Calculated properties

Crystal	Space group	System	Theory	Remark	Result
β-Si3N4(0001) with 6.0 NH2/nm² and 6.0 NH/nm²	-	band of the wag of NH2 bonded to Hf and Si (mixed with the rock of NH2 bonded to Si; the 3rd highest in wavenumber of 4 such; one mode per cell) at the reacting site after the step N-H* + HfBr4 → N-HfBr3* + HBr, slab model with a cell area of 1.5 nm²	PBEsol	such values missed their lab check in r2SCAN+rVV10; the product may have lower forms	harm. freq. 863 1/cm
hexagonal La2O3	P-3m1, no. 164	pair made of hydrogen at an interstitial site and a substitutional aluminum impurity at the lanthanum site, charge -1, Cs symmetry, local vibrational mode: the 5th highest of 7	r2SCAN	its lab check passed, but had no case like this	harm. freq. 688 1/cm
bare Ir(111)	-	band of the symmetric C-H stretch of CH2 bonded to C and Ir (mixed with the antisymmetric C-H stretch of CH3 bonded to C; one mode per cell) at the reacting site before the step Et* + H* → C2H6 (earlier: C2H6 dissociates at a bond to H), 1.0 nm² cell	PBEsol	such values missed their lab check in r2SCAN+rVV10	harm. freq. 2943 1/cm
hydroxylated (101) face of α-cristobalite SiO2 with 4.9 OH nm⁻² present as single silanols	-	band of the Si-O stretch of OH bonded to Si (mixed with the bend of OH bonded to Si; motion of the slab's own bonds; the lower in wavenumber of 2 such; 2 modes per cell) at the reacting site before the step B-O-H* + HfCl4 → B-O-HfCl3* + HCl (earlier: BCl3 binds at O-H and loses Cl as HCl, then H2O replaces the grafted group's Cl with OH, releasing HCl (twice)), slab model with a cell area of 1.6 nm²	r2SCAN+rVV10	such values missed their lab check in r2SCAN+rVV10	harmonic band position averaged over modes with intensities as weights 907 1/cm